Computed values

ωB97M-V/SMD//B3LYP-D4 with no outer waters run on [Hf(C₂H₅O₇P₂)(OH)(H₂O)₃] in aqueous solution, pentagonal bipyramidal, singlet, ligand bound by 3 phosphoryl O, protonated at alcohol O and phosphoryl O; ligand, in any protonation state: 1-hydroxyethane-1,1-diphosphonate finished: lowest Wiberg bond order from Hf to the ligand's phosphoryl O = 0.47, highest Wiberg bond order from Hf to the ligand's phosphoryl O = 0.52, Wiberg bond order from Hf to hydroxide = 1.01, lowest Wiberg bond order from Hf to water = 0.36, highest Wiberg bond order from Hf to water = 0.37